* (110) Hf5Mn4Ru surface [No. 123], thickness t = 6.7 Å: DFT-PBEsol surface formation energy 2.39 J/m^2
* (10-10) PtAu surface [No. 194], thickness t = 9.7 Å: DFT-PBEsol surface formation energy 1.26 J/m^2
* Au2AgZn [P4/mmm], (110) surface, 10.4 Å film: DFT-HSE06 (remark: doubtful: it includes the strain energy of another functional's geometry) surface formation energy 0.87 J/m^2
* (001) Sn2HgS3 surface [No. 139], thickness t = 17.7 Å: SevenNet-l3i5 (machine-learned potential) surface formation energy 0.10 J/m^2
* (0001) NiSn3 surface [No. 176], thickness t = 5.9 Å: DFT-PBEsol surface formation energy 0.58 J/m^2
* (11-20) Pd2Cu7 surface [No. 162], thickness t = 6.8 Å: BEEF-vdW (remark: doubtful: it includes the strain energy of another functional's geometry) surface formation energy 1.42 J/m^2
* (100) InAl2As3 surface [No. 36], thickness t = 12.3 Å: SCAN+rVV10 (remark: doubtful: it includes the strain energy of another functional's geometry) surface formation energy 0.84 J/m^2
* Ti5Zn4Al [P4/mmm], (101) surface, 8.3 Å film: PET-OMat-S (machine-learned potential) surface formation energy 1.78 J/m^2
* (11-20) Zr3N4 surface [No. 166], thickness t = 5.1 Å: PET-OMat-S (machine-learned potential) surface formation energy 1.97 J/m^2
* CsPo [P63/mmc], (11-20) surface, 9.3 Å film: DFT-PBEsol surface formation energy 0.22 J/m^2
* (10-10) Mg5Bi surface [No. 189], thickness t = 19.2 Å: DFT-r2SCAN surface formation energy 0.71 J/m^2
* (11-20) InAl3N2P2 surface [No. 156], thickness t = 8.8 Å: vdW-DF-cx (remark: doubtful: it includes the strain energy of another functional's geometry) surface formation energy 0.31 J/m^2
* (10-10) Zr3Rh2PdAl3 surface [No. 189], thickness t = 18.5 Å: r²SCAN+SOC (remark: doubtful: it includes the strain energy of another functional's geometry) surface formation energy 2.18 J/m^2
* (110) HfRhCuAl surface [No. 216], thickness t = 8.8 Å: DFT-r2SCAN surface formation energy 1.79 J/m^2
* La3InGe [Fmmm], (110) surface, 8.7 Å film: DFT-PBEsol surface formation energy 1.13 J/m^2
* (100) Ag4Al surface [No. 87], thickness t = 9.5 Å: EAM (force field) surface formation energy 1.12 J/m^2
* Mn2Te3 [P63/mcm], (10-11) surface, 4.0 Å film: DFT-PBEsol surface formation energy 0.50 J/m^2
* (110) Ca2BiAs surface [No. 123], thickness t = 7.5 Å: HSEsol (remark: doubtful: it includes the strain energy of another functional's geometry) surface formation energy 0.54 J/m^2
* (11-20) Pt2SnBi surface [No. 187], thickness t = 4.2 Å: DFT-PBEsol surface formation energy 0.69 J/m^2
* (110) MgZr2Pt surface [No. 99], thickness t = 9.4 Å: DFT-HSE06 (remark: doubtful: it includes the strain energy of another functional's geometry) surface formation energy 1.58 J/m^2
* (10-10) Hg2NbF6 surface [No. 162], thickness t = 8.7 Å: SevenNet-0 (machine-learned potential) surface formation energy 0.11 J/m^2
* (001) SrPo surface [No. 225], thickness t = 10.1 Å: DFT-HSE06 surface formation energy 0.28 J/m^2
* (100) LaNi2SbN surface [No. 63], thickness t = 5.6 Å: r²SCAN+rVV10 surface formation energy 1.64 J/m^2
* (110) Zr2PdAl surface [No. 123], thickness t = 10.6 Å: r²SCAN+D3(BJ) surface formation energy 1.95 J/m^2
* (110) BaCaZnAs2 surface [No. 36], thickness t = 12.5 Å: PET-OMat-S (machine-learned potential) surface formation energy 0.72 J/m^2
* (11-20) Sr2FeAuO6 surface [No. 148], thickness t = 11.2 Å: DFT-HSE06 (remark: not the ground state; doubtful: it includes the strain energy of another functional's geometry) surface formation energy 0.91 J/m^2
* (110) Cr3Si4 surface [No. 139], thickness t = 10.7 Å: DFT-HSE06 (remark: doubtful: it includes the strain energy of another functional's geometry) surface formation energy 2.14 J/m^2
* (100) alpha-Na2UO4 surface, thickness t = 5.7 Å: DFT-PBEsol surface formation energy 0.52 J/m^2
* (110) Fe5Ir surface [No. 123], thickness t = 7.9 Å: r²SCAN+rVV10 surface formation energy 2.90 J/m^2
* (100) Sn4PSe3 surface [No. 139], thickness t = 8.7 Å: HISS (remark: doubtful: it includes the strain energy of another functional's geometry) surface formation energy 0.21 J/m^2
* (10-10) In2S surface [No. 157], thickness t = 17.1 Å: BEEF-vdW (remark: doubtful: it includes the strain energy of another functional's geometry) surface formation energy 0.29 J/m^2
* (100) UCuSb2 surface [No. 129], thickness t = 4.3 Å: DFT (LDA) surface formation energy 1.07 J/m^2